Within LDA, the (0001) surface of Mn (P63/mmc) (5.9 Å film) is found to have an E_surf of 3.37 J m-2.